* gaseous PtF4: r²SCAN-D4//PBE0-D3(BJ) (remark: spin-orbit coupling is treated only roughly) energy of the broken-symmetry singlet relative to the triplet 18.8 kJ/mol
* gaseous NiCl2(py), py: pyridine: ωB97M-V//PBE0-D3(BJ) energy of the broken-symmetry singlet relative to the triplet 51.4 kJ/mol
* gaseous [VH4]2: ωB97M(2)//PBE0-D3(BJ) (remark: a species has a lower, rearranged form) energy of the broken-symmetry singlet relative to the triplet 44.0 kJ/mol
* gaseous CoI: r²SCAN-D4//PBE0-D3(BJ) (remark: spin-orbit coupling is treated only roughly) energy of the broken-symmetry singlet relative to the triplet 90.8 kJ/mol
* gaseous Ni(mmp)2, mmp: 1-methoxy-2-methyl-2-propoxo: PBE0-D3(BJ) energy of the broken-symmetry singlet relative to the triplet 24.9 kJ/mol
* gaseous PtI2: r²SCAN-D4//PBE0-D3(BJ) (remark: spin-orbit coupling is treated only roughly) energy of the broken-symmetry singlet relative to the triplet 18.3 kJ/mol
* gaseous CoCp(CO)(OH2): ωB97M-V//PBE0-D3(BJ) (remark: a ground state's spin is unsure) energy of the broken-symmetry singlet relative to the triplet 37.1 kJ/mol
* gaseous NiCl2: PBE0-D3(BJ) energy of the broken-symmetry singlet relative to the triplet 56.2 kJ/mol
* gaseous RhBr: ωB97M(2)//PBE0-D3(BJ) (remark: spin-orbit coupling is treated only roughly) energy of the broken-symmetry singlet relative to the triplet 29.0 kJ/mol
* gaseous CrCl4: r²SCAN-D4//PBE0-D3(BJ) energy of the broken-symmetry singlet relative to the triplet 62.1 kJ/mol
* gaseous MoO2: PBE0-D3(BJ) energy of the broken-symmetry singlet relative to the triplet 24.5 kJ/mol
* gaseous NiCl2(OMe2): ωB97M(2)//PBE0-D3(BJ) energy of the broken-symmetry singlet relative to the triplet 47.9 kJ/mol
* gaseous Ru(Me-amd)2, Me-amd: N,N'-dimethylacetamidinato: ωB97M(2)//PBE0-D3(BJ) energy of the broken-symmetry singlet relative to the triplet 28.7 kJ/mol
* gaseous NiCl2(OH2): ωB97M(2)//PBE0-D3(BJ) energy of the broken-symmetry singlet relative to the triplet 48.0 kJ/mol
* gaseous Mo(OH)4: ωB97M(2)//PBE0-D3(BJ) energy of the broken-symmetry singlet relative to the triplet 23.5 kJ/mol
* gaseous WOCl2: ωB97M-V//PBE0-D3(BJ) (remark: a ground state's spin is unsure) energy of the broken-symmetry singlet relative to the triplet 3.5 kJ/mol
* gaseous RuF6: r²SCAN-D4//PBE0-D3(BJ) energy of the broken-symmetry singlet relative to the triplet 30.2 kJ/mol
* gaseous MoHCl3(thf)2, thf: tetrahydrofuran: r²SCAN-D4//PBE0-D3(BJ) energy of the broken-symmetry singlet relative to the triplet 50.0 kJ/mol
* gaseous ReBr5: ωB97M-V//PBE0-D3(BJ) energy of the broken-symmetry singlet relative to the triplet 30.5 kJ/mol
* gaseous PtBr4: r²SCAN-D4//PBE0-D3(BJ) (remark: a ground state's spin is unsure) energy of the broken-symmetry singlet relative to the triplet 6.2 kJ/mol
* gaseous [WF5]2: ωB97M-V//PBE0-D3(BJ) (remark: a ground state's spin is unsure) energy of the broken-symmetry singlet relative to the triplet 0.7 kJ/mol
* gaseous Ni(C5Me5)2: r²SCAN-D4//PBE0-D3(BJ) energy of the broken-symmetry singlet relative to the triplet 30.9 kJ/mol
* gaseous NiCl2(SMe2): ωB97M(2)//PBE0-D3(BJ) energy of the broken-symmetry singlet relative to the triplet 17.1 kJ/mol
* gaseous VI3: r²SCAN-D4//PBE0-D3(BJ) energy of the broken-symmetry singlet relative to the triplet 39.2 kJ/mol
* gaseous NiHI: r²SCAN-D4//PBE0-D3(BJ) energy of the broken-symmetry singlet relative to the triplet 41.5 kJ/mol
* gaseous [V(NMe2)4]2: ωB97M-V//PBE0-D3(BJ) (remark: a ground state's spin is unsure) energy of the broken-symmetry singlet relative to the triplet 0.0 kJ/mol
* gaseous Ni(tmeda)Cl2, tmeda: tetramethylethylenediamine: ωB97M-V//PBE0-D3(BJ) energy of the broken-symmetry singlet relative to the triplet 70.3 kJ/mol
* gaseous MoCl4(thf)2, thf: tetrahydrofuran: ωB97M(2)//PBE0-D3(BJ) energy of the broken-symmetry singlet relative to the triplet 25.9 kJ/mol
* gaseous CoBr: r²SCAN-D4//PBE0-D3(BJ) energy of the broken-symmetry singlet relative to the triplet 91.1 kJ/mol
* gaseous MoHCl3: r²SCAN-D4//PBE0-D3(BJ) energy of the broken-symmetry singlet relative to the triplet 38.0 kJ/mol
* gaseous NiCl2(tmeda), tmeda: tetramethylethylenediamine: r²SCAN-D4//PBE0-D3(BJ) energy of the broken-symmetry singlet relative to the triplet 56.3 kJ/mol